Calculated properties

Task: estimate the SevenNet-l3i5 (machine-learned potential) result for Mn$_2$Pt$_5$Co (space group No. 156).
Answer: formation enthalpy -0.02 eV per atom

Q: What does r²SCAN give for Rb$_6$O$_2$ClBr (space group No. 65)?
A: The formation enthalpy is -1.51 eV per atom.

Q: What does r²SCAN give for Ga3AsTe3 (space group R3m) (remark: doubtful: it relaxed to a cell whose proportions differ from the given one's by over 8%)?
A: The formation enthalpy is 0.07 eV per atom.

Task: estimate the PET-OMat-S (machine-learned potential) result for Zr$_2$PtPd$_3$Si$_4$ (space group No. 115).
Answer: formation enthalpy -0.76 eV per atom

Task: estimate the GGA-PBEsol result for MgHg$_2$F$_6$ (space group No. 162).
Answer: formation enthalpy -2.06 eV per atom

Task: estimate the r²SCAN result for Mn$_2$CrSi (space group No. 139) (remark: doubtful: it relaxed to a cell whose proportions differ from the given one's by over 8%).
Answer: formation enthalpy -0.14 eV per atom

Q: What does GGA-PBEsol give for Na2CdSnCl6 (space group R3)?
A: The formation enthalpy is -1.39 eV per atom.

Q: What does PET-OMAD-S (machine-learned potential) give for LuPd$_3$Au (space group No. 1) (P1 configuration, 44% heteroatomic pairs)?
A: The formation enthalpy is -0.56 eV per atom.